Calculated properties

aqueous cleavage of the Al-O bond of Al(OH)2(H2O)-OSi(OH)3 (a cluster model of a silicate of Al) by acetic acid, 1 M etchant, 3 more waters treated explicitly, bond from the metal to the incoming group forms first / r2SCAN-D4/SMD//B3LYP-D4 (remark: this method missed its lab check; the change with temperature is unreliable; the metal has fewer neighbors than in many solids, so may react far more easily than its film; the metal may hold too few waters; ωB97M-V's barriers on metals are below measured ones; forms with a further bridge, which can be much lower, were left out) / log₁₀(k_TST/s⁻¹) per bond (80 °C, [etchant] = 1 M) 7.0
O–O-preserving pathway for Nb–N cleavage by H2O2(aq) in a NbO(OH)2-NHNbO(OH)2 cluster representing the oxidized surface of niobium nitride, 1 M etchant, 3 more waters treated explicitly, bond from the metal to the incoming group forms first / r2SCAN-D4/SMD//B3LYP-D4 (remark: this method missed its lab check; the change with temperature is unreliable; rough, as its top isn't a saddle; the metal has fewer neighbors than in many solids, so may react far more easily than its film; the metal may hold too few waters; ωB97M-V's barriers on metals are below measured ones; forms with a further bridge, which can be much lower, were left out) / log₁₀(k_TST/s⁻¹) per bond (80 °C, [etchant] = 1 M) 6.8
Ge(OH)2F-OSiH3 + HF + H3O⁺ reaction (aqueous, Ge-O cleavage, SiGe oxide cluster model), 3 additional explicit water molecules, 1 M preassociated etchant, associative pathway / r2SCAN-D4/SMD//B3LYP-D4 (remark: this method missed its lab check; the change with temperature is unreliable) / lg(k/s⁻¹) per bond from Eyring theory at 80 °C and c(preassociated etchant) = 1 mol/L 6.4
aqueous cleavage of the Si-O bond of Si(OH)3-OCH3 (a cluster model of deposited SiO2) by HF with H3O⁺, 3 additional explicit water molecules, 1 M preassociated etchant, associative pathway / LC-ωPBE-D3(BJ)/SMD//B3LYP-D4 (remark: this method missed its lab check; the change with temperature is unreliable) / lg(k/s⁻¹) per bond from Eyring theory at 80 °C and c(preassociated etchant) = 1 mol/L 2.3
water-induced Si–N bond scission in aqueous Si(OH)3-N(CH3)2 (a molecular model of SiCN), 3 additional explicit water molecules, pure water, associative mechanism / r2SCAN-D4/SMD//B3LYP-D4 (remark: this method missed its lab check; the change with temperature is unreliable; ωB97M-V's Si-N barriers are far below those from measured etch rates) / log10 of the Eyring rate constant per bond (s⁻¹) in pure water at 80 °C 5.8 / log10 of the Eyring rate constant per bond (s⁻¹) in pure water at 160 °C 5.7
the aqueous cleavage of the Al-N bond of Al(OH)2(H2O)-NHAl(OH)2(H2O) (a cluster model of AlN) by NH2OH (by its O), 3 further explicit waters, etchant at 1 mol/L, a path on which the metal first binds the new group / r2SCAN-D4/SMD//B3LYP-D4 (remark: this method missed its lab check; the change with temperature is unreliable; the metal has fewer neighbors than in many solids, so may react far more easily than its film; the metal may hold too few waters; ωB97M-V's barriers on metals are below measured ones; forms with a further bridge, which can be much lower, were left out) / log₁₀(k_TST/s⁻¹) per bond (80 °C, [etchant] = 1 M) 4.4
aqueous cleavage of the Si-O bond of SiF2-O in the ring SiF2O(SiH2O)4 (a cluster model of SiO2) by HF with H3O⁺, 3 additional explicit water molecules, 1 M preassociated etchant, associative pathway / LC-ωPBE-D3(BJ)/SMD//B3LYP-D4 (remark: this method missed its lab check; the change with temperature is unreliable) / lg(k/s⁻¹) per bond from Eyring theory at 80 °C and c(preassociated etchant) = 1 mol/L 2.7
the aqueous cleavage of the Si-O bond of SiF3-OSi(OH)3 (a cluster model of SiO2) by water, 3 further explicit waters, in pure water, associative path / PBE0-D3(BJ)/SMD//B3LYP-D4 (remark: this method missed its lab check; the change with temperature is unreliable) / log10 of the Eyring rate constant per bond (s⁻¹) in pure water at 80 °C 7.1 / log10 of the Eyring rate constant per bond (s⁻¹) in pure water at 160 °C 6.5
aqueous oxidation of the Si-H bond of Si(OSiH3)3-H (a cluster model of silicon's native oxide) by ClO⁻, reactants plus 3 explicit H2O, etchant conc. 1 M, multistep oxidative route / r2SCAN-D4/SMD//B3LYP-D4 (remark: this method missed its lab check; the change with temperature is unreliable) / log₁₀(k_TST/s⁻¹) per bond (80 °C, [etchant] = 1 M) 5.2
Si nitride Si-N scission by H3PO4 (Si(NH2)3-NHSiF3 cluster, aqueous phase), associative pathway, 3 additional explicit waters, etchant concentration 1 mol/L / LC-ωPBE-D3(BJ)/SMD//B3LYP-D4 (remark: this method missed its lab check; the change with temperature is unreliable; probably overstates the barrier, as another protonated group would leave first; ωB97M-V's Si-N barriers are far below those from measured etch rates) / log₁₀(k_TST/s⁻¹) per bond (80 °C, [etchant] = 1 M) -6.6 / log₁₀(k_TST/s⁻¹) per bond (160 °C, [etchant] = 1 M) -3.1
aqueous cleavage of the Si-O bond of SiF3-OSi(OH)3 (a cluster model of SiO2) by water (helped by NH4⁺), associative pathway, 3 additional explicit waters, etchant concentration 1 mol/L / r2SCAN-D4/SMD//B3LYP-D4 (remark: this method missed its lab check; the change with temperature is unreliable) / log₁₀(k_TST/s⁻¹) per bond (80 °C, [etchant] = 1 M) 5.9
aqueous cleavage of the Si-O bond of Si(CH3)3-OSi(OH)3 (a cluster model of a silylated oxide or low-k film) by H2O2 (keeping its O-O bond), associative pathway, 3 additional explicit waters, etchant concentration 1 mol/L / ωB97M-V/C-PCM//B3LYP-D4 (remark: this method missed its lab check; the change with temperature is unreliable) / log₁₀(k_TST/s⁻¹) per bond (80 °C, [etchant] = 1 M) -11.7
solution-phase Si-Si bond oxidation of Si(OH)3-SiH3 (Si cluster model, oxidizer: H2O2, solvent: water), reactants plus 6 explicit H2O, etchant conc. 1 M, multistep oxidative route / LC-ωPBE-D3(BJ)/SMD//B3LYP-D4 (remark: this method missed its lab check; the change with temperature is unreliable) / log₁₀(k_TST/s⁻¹) per bond (80 °C, [etchant] = 1 M) -5.9
Si–O bond hydrolysis of Si(OH)3-OH in water, 3 additional explicit water molecules, pure water, associative mechanism / PBE0-D3(BJ)/SMD//B3LYP-D4 (remark: this method missed its lab check; the change with temperature is unreliable) / log10 of the Eyring rate constant per bond (s⁻¹) in pure water at 80 °C -1.7 / log10 of the Eyring rate constant per bond (s⁻¹) in pure water at 160 °C -0.8
aqueous cleavage of the Si-O bond of Si(OH)3-OH by F⁻ with NH4⁺, 3 additional explicit water molecules, 1 M preassociated etchant, associative pathway / r2SCAN-D4/SMD//B3LYP-D4 (remark: this method missed its lab check; the change with temperature is unreliable) / lg(k/s⁻¹) per bond from Eyring theory at 80 °C and c(preassociated etchant) = 1 mol/L 4.0
the aqueous cleavage of the Si-N bond of Si(NHSiH3)(OSiH3)(OH)-NHSiH3 (a cluster model of silicon oxynitride) by HF, 3 further explicit waters, etchant at 1 mol/L, associative path / LC-ωPBE-D3(BJ)/SMD//B3LYP-D4 (remark: this method missed its lab check; the change with temperature is unreliable; ωB97M-V's Si-N barriers are far below those from measured etch rates) / log₁₀(k_TST/s⁻¹) per bond (80 °C, [etchant] = 1 M) 3.6
the aqueous cleavage of the Zr-N bond of ZrF3-NHZr(OH)3 (a cluster model of the oxidised surface of a nitride of Zr) by water, 3 further explicit waters, in pure water, hydrolysis / PBE0-D3(BJ)/SMD//B3LYP-D4 (remark: this method missed its lab check; the change with temperature is unreliable; the metal has fewer neighbors than in many solids, so may react far more easily than its film; the metal may hold too few waters; ωB97M-V's barriers on metals are below measured ones; forms with a further bridge, which can be much lower, were left out) / log10 of the Eyring rate constant per bond (s⁻¹) in pure water at 80 °C 3.7 / log10 of the Eyring rate constant per bond (s⁻¹) in pure water at 160 °C 5.4
Si-O cleavage by aqueous HF/HCl in a Si(OH)3-OSi(OH)3 cluster representing SiO2, 3 additional explicit water molecules, 1 M preassociated etchant, associative pathway / PBE0-D3(BJ)/SMD//B3LYP-D4 (remark: this method missed its lab check; the change with temperature is unreliable) / lg(k/s⁻¹) per bond from Eyring theory at 80 °C and c(preassociated etchant) = 1 mol/L 3.7
aqueous cleavage of the Si-N bond of Si(OH)3-NHSiH3 (a cluster model of silicon nitride) by water (helped by acetic acid), associative pathway, 3 additional explicit waters, etchant concentration 1 mol/L / LC-ωPBE-D3(BJ)/SMD//B3LYP-D4 (remark: this method missed its lab check; the change with temperature is unreliable; ωB97M-V's Si-N barriers are far below those from measured etch rates) / log₁₀(k_TST/s⁻¹) per bond (80 °C, [etchant] = 1 M) 4.1
wet-etch step in which aqueous OH⁻ breaks the Ti-O bond of the TiO2 cluster model Ti(OH)2F-OTi(OH)3, 3 additional explicit water molecules, 1 M etchant, hydrolysis / LC-ωPBE-D3(BJ)/SMD//B3LYP-D4 (remark: this method missed its lab check; the change with temperature is unreliable; the metal has fewer neighbors than in many solids, so may react far more easily than its film; the metal may hold too few waters; ωB97M-V's barriers on metals are below measured ones; forms with a further bridge, which can be much lower, were left out) / log₁₀(k_TST/s⁻¹) per bond (80 °C, [etchant] = 1 M) 6.6
aqueous cleavage of the Ti-N bond of Ti(OOH)(OH)2-NHTi(OH)3 (a cluster model of titanium nitride in peroxide) by water, microsolvated by 3 additional waters, hydrolysis in pure water / ωB97M-V/C-PCM//B3LYP-D4 (remark: this method missed its lab check; the change with temperature is unreliable; the metal has fewer neighbors than in many solids, so may react far more easily than its film; the metal may hold too few waters; ωB97M-V's barriers on metals are below measured ones; forms with a further bridge, which can be much lower, were left out) / log10 of the Eyring rate constant per bond (s⁻¹) in pure water at 80 °C 10.4 / log10 of the Eyring rate constant per bond (s⁻¹) in pure water at 160 °C 9.9
H3PO4-facilitated splitting of the Si–N linkage of Si(NH2)(OH)2-N(SiH3)2 (a molecular model of silicon nitride) by water in aqueous media, associative pathway, 3 additional explicit waters, etchant concentration 1 mol/L / LC-ωPBE-D3(BJ)/SMD//B3LYP-D4 (remark: this method missed its lab check; the change with temperature is unreliable; ωB97M-V's Si-N barriers are far below those from measured etch rates) / log₁₀(k_TST/s⁻¹) per bond (80 °C, [etchant] = 1 M) 8.7 / log₁₀(k_TST/s⁻¹) per bond (160 °C, [etchant] = 1 M) 7.5
reaction Si(OH)3-SiH3 + HF (Si-Si cleavage, aqueous, Si cluster model), associative pathway, 6 additional explicit waters, etchant concentration 1 mol/L / r2SCAN-D4/SMD//B3LYP-D4 (remark: this method missed its lab check; the change with temperature is unreliable) / log₁₀(k_TST/s⁻¹) per bond (80 °C, [etchant] = 1 M) 1.1
the aqueous oxidation of the Si-Si bond of SiH(OSiH3)2-SiH3 (a cluster model of silicon's native oxide) by H2O2, 3 further explicit waters, etchant at 1 mol/L, multistep oxidation / LC-ωPBE-D3(BJ)/SMD//B3LYP-D4 (remark: this method missed its lab check; the change with temperature is unreliable) / log₁₀(k_TST/s⁻¹) per bond (80 °C, [etchant] = 1 M) -7.9